We ran PET-OMAD-S (machine-learned potential) on HfVMoGa$_4$ in I$\bar{4}$m2, #119 and found that its B$_0$ is 144 GPa.
We ran SevenNet-l3i5 (machine-learned potential) on CoNi$_5$In$_2$ in I4/mmm, #139 and found that its B$_0$ is 156 GPa.
We ran DFT (PBEsol) on anatase-type SnO$_2$ and found that its B$_0$ is 152 GPa. In experiments on SnO2 (cassiterite, P42/mnm), the bulk modulus is 218 GPa (isothermal).
We ran r2SCAN+D3(BJ) on VMo$_3$S$_7$Se in P3m1, #156 and found that its B$_0$ is 57 GPa.
We ran PET-OMat-S (machine-learned potential) on TiV3Mn4 in Fmmm and found that its B$_0$ is 206 GPa.
We ran MACE-MPA-0 (machine-learned potential) on Li$_2$InBiCl$_6$ in R$\bar{3}$, #148 and found that its B$_0$ is 15 GPa.
We ran MACE-MPA-0 (machine-learned potential) on BaMgSn$_2$O$_6$ in R3, #146 and found that its B$_0$ is 111 GPa.
We ran DFT (PBEsol) on TaV$_2$Mo$_3$ in I4/mmm, #139 and found that its B$_0$ is 242 GPa.
When MgAt$_2$ in P$\bar{3}$m1, #164 is calculated with rev-vdW-DF2, the B$_0$ is 17 GPa.
When LiI in P6$_3$/mmc, #194 is calculated with HSE06+D3(BJ), the B$_0$ is 27 GPa. When LiI (rocksalt, Fm-3m) is measured, the bulk modulus is 19.2 GPa (298 K, room-temperature data).
When Mg$_6$LaSc in P4/mmm, #123 is calculated with PET-OMAD-S (machine-learned potential), the B$_0$ is 37 GPa.
We ran HSE06+D3 on Kr in P6$_3$/mmc, #194 and found that its B$_0$ is 2 GPa. Measurements on Kr (fcc, Fm-3m) find a bulk modulus of 3.5 GPa (low temperature).
We ran r2SCAN meta-GGA on WFeIr$_2$ in P4/mmm, #123 and found that its B$_0$ is 356 GPa.
We ran PET-OMat-S (machine-learned potential) on CoNi$_4$ in Immm, #71 and found that its B$_0$ is 198 GPa.
We ran PET-OMat-S (machine-learned potential) on La$_4$AsSe$_3$ in R$\bar{3}$m, #166 and found that its B$_0$ is 66 GPa.
When K$_2$Na$_2$PoSe in P4/nmm, #129 is calculated with PET-MAD-S 1.6+D3(BJ) (machine-learned potential), the B$_0$ is 20 GPa.
When Fe$_5$Pb in P4/mmm, #123 is calculated with DFT (PBEsol), the B$_0$ is 120 GPa.
When TaWCo$_3$Ni$_3$ in Amm2, #38 is calculated with PET-OMat-S (machine-learned potential), the B$_0$ is 240 GPa.
We ran DFT (PBEsol) on L12 ZrIr3 in Pm-3m and found that its B$_0$ is 300 GPa.
We ran DFT (PBEsol) on ZrMo5 in Cmmm and found that its B$_0$ is 238 GPa.
When WRu$_4$ in I4/m, #87 is calculated with DFT (PBEsol), the B$_0$ is 336 GPa.
We ran PET-MAD-S 1.6 (machine-learned potential) on NbAuGa in P$\bar{6}$m2, #187 and found that its B$_0$ is 170 GPa.
We ran r2SCAN meta-GGA on TlKS in Pnma, #62 and found that its B$_0$ is 16 GPa.
When In$_6$AsN$_5$ in P31m, #157 is calculated with DFT (PBEsol), the B$_0$ is 115 GPa.
We ran DFT (PBEsol) on Hf2ZrSiSe8 in P-42m and found that its B$_0$ is 93 GPa.
We ran PET-OMAD-S (machine-learned potential) on In$_2$AlAs$_3$ in P$\bar{3}$m1, #164 and found that its B$_0$ is 69 GPa.
When Cd$_5$HgSSe$_5$ in R3, #146 is calculated with Stillinger-Weber (force field), the B$_0$ is 54 GPa.
When Au4SnSb in P4mm is calculated with r2SCAN meta-GGA, the B$_0$ is 99 GPa.
When rock-salt NpP is calculated with DFT (PBEsol), the B$_0$ is 104 GPa.
When K$_2$LiSb in Cmcm, #63 is calculated with PET-MAD-S 1.6 (machine-learned potential), the B$_0$ is 15 GPa.
We ran DFT (PBEsol) on SrZnO$_2$ in R$\bar{3}$m, #166 and found that its B$_0$ is 65 GPa.
We ran r2SCAN meta-GGA on MgFe$_2$B$_2$ in I4/mmm, #139 (remark: not the ground state; doubtful) and found that its B$_0$ is 180 GPa.